Computed values

1. YbNi₂P₂ (I4/mmm): r2SCAN minimum eigenvalue of the electron-phonon resistivity tensor ρ_e-ph at 300 K 7.61 micro-ohm cm, ratio of the largest to the smallest principal resistivity 1.85, phonon-limited resistivity at 77 K from the Ziman formula (r2SCAN) 1.42 micro-ohm cm, r2SCAN relative temperature coefficient of the electron-phonon resistivity, d(ln ρ)/dT, at 300 K 0.38 % per K, electron transport lifetime τ_tr at 300 K (Drude model, r2SCAN) 25.3 fs, Drude plasma frequency calculated with r2SCAN 4.20 eV
2. PrOs₂B₂ (Fddd): PBEsol, fully quasi-harmonic mean linear thermal expansion coefficient at 300 K (full QHA, PBEsol) 4.1 10⁻⁶/K
3. La3O2NSe (R3m), temperature: 300: r2SCAN lattice thermal conductivity along the most conductive direction at 300 K (BTE, r2SCAN) 6.09 W m⁻¹ K⁻¹, lattice thermal conductivity along the least conductive direction at 300 K (BTE, r2SCAN) 4.78 W m⁻¹ K⁻¹, highest-to-lowest directional ratio of lattice thermal conductivity κ_l at 300 K obtained by solving the BTE with r2SCAN force constants 1.27, mean κ_lat at 300 K with no phonon–isotope scattering (r2SCAN phonon BTE) 5.69 W m⁻¹ K⁻¹, average phonon linewidth-to-frequency ratio at 300 K from the Boltzmann transport equation with r2SCAN 2.5 %, relative coherence contribution to the lattice thermal conductivity at 300 K (BTE, r2SCAN) 3 %
4. CaScFeH₆ (F4̄3m): r2SCAN enthalpy of formation -0.49 eV/atom
5. Na2CaHg (P4mm): r2SCAN+rVV10 solar-weighted absorptance of a planar surface 17 %, plasmonic FOM (−Re ε/Im ε) at 555 nm 2.51, reflectance (555 nm) 79 %, luminous transmittance in daylight (10 nm film) 63 %, polarization contrast in reflectance at 555 nm 4 points, median-to-maximum ratio of the plasma frequencies along the three principal axes 0.94
6. Th₅SiSb₃ (C2/m): r2SCAN+rVV10 enthalpy of formation -0.87 eV/atom
7. LiP₂ (C2/m): r2SCAN mean atomic volume 19.8 Å³/atom
8. CsLiBr2 (P4/nmm): r2SCAN high-frequency dielectric constant ε_∞ (r2SCAN) 2.79
9. LiAgTe (P4/nmm): r2SCAN+rVV10 static relative permittivity 19.2
10. Li3P (Fm-3m): LDA attenuation length at a wavelength of 30.4 nm from time-dependent DFT 693.6 nm, attenuation length at a wavelength of 58.4 nm from time-dependent DFT 66.3 nm, TD-DFT reflectivity R at λ = 30.4 nm 0.04 %, TD-DFT reflectivity R at λ = 58.4 nm 2.7 %, attenuation length at λ = 30.4 nm normalized to its value at λ = 58.4 nm 10.5
11. chalcopyrite lithium gallium selenide: r2SCAN enthalpy of formation -1.06 eV/atom
12. Al₂TaO₄(PO₄) (I4̄): r2SCAN+rVV10 enthalpy of formation -2.95 eV/atom
13. cubic rubidium hexafluorogermanate: r2SCAN+rVV10 pressure dependence of the mean index of refraction d⟨n⟩/dP 14.32 10⁻³ per GPa, maximum stress-optic coefficient 2.27 per TPa, maximum acousto-optic figure of merit M_2 for longitudinal waves 4.83 10⁻¹⁵ s³/kg, maximum Brillouin figure of merit n⁷p²/(ρv) 60.0 10⁻⁹ m² s/kg
14. ThCr2B6 (Immm): r2SCAN calculated density 7.84 g/cc, energy relative to the most stable decomposition products -5 meV atom⁻¹, cohesive energy per atom 6.12 eV/atom, density of states at the Fermi energy 0.29 per eV per atom
15. Cs₃BiO₃ (P2₁3): DD-r2SCANH with spin-orbit coupling computed electronic band gap 5.48 eV
16. rocksalt cesium hydride: HSE06 computed lowest direct bandgap 3.21 eV; vs measured: band gap = 4.4 eV (at zero pressure)